We ran DFT-PBE on Fe2 Ni1 Pt1 (space group Pmmm, #47) and found that its lattice constant a is 2.652 Å, its lattice constant b is 3.662 Å, its lattice constant c is 5.243 Å, its density is 11.92 g/cm³, its mean distance to the nearest neighbour is 2.527 Å and its shortest distance between two atoms is 2.457 Å. We ran DFT-r2SCAN on a neutral yttrium vacancy defect in AuCu3-type YIn3 (supercell of 32 atoms, under indium-rich conditions) (remark: doubtful: it includes the strain energy of another functional's geometry) and found that its formation energy is 0.3 eV. We ran DFT-PBE on N3 Ti2 Zr1 (space group Immm, #71) and found that its volume is 11 Å³ per atom. When the Al2 C1 O1 (11-20) surface (space group P-6m2, #187) (3.4 Å thin film) is calculated with HSE06@PBE, the calculated smallest direct gap is 3.582 eV. When In2 Se1 Te1 (space group Cm, #8) is calculated with r2SCAN+D3(BJ), the mean spacing of the layers is 8.744 Å. We ran DFT-PBEsol on a neutral palladium-on-germanium antisite in Ge1 Ni1 Pd1 (space group P4/nmm, #129) (24-atom cell, chemical potentials of the pure elements) and found that its formation energy is 2.4 eV. When the As1 Ga1 In2 Sb2 (11-20) surface (space group P3m1, #156) (6.7 Å thin film) is calculated with DFT (LDA), the ionization potential is 4.9 eV. When Ga1 P1 is calculated with PBE+D4 (remark: doubtful: it includes the strain energy of another functional's geometry), the formation energy is -0.4 eV per atom. Measurements on Ga1 P1 (F-43m) find a formation enthalpy of -101 kJ/mol, or -0.523 eV/atom.